When a (0001) slab of hcp rhodium (4.4 Å slab) is calculated with revPBE, the DOS within ~0.2 eV of EF is 1.996 states/eV per atom.